First-principles data

[PBE0@PBE] La8N4O3Se3 [#6]: theoretical band gap = 2.56 eV
[PBEsol] AgSe [#15]: theoretical band gap = 0.00 eV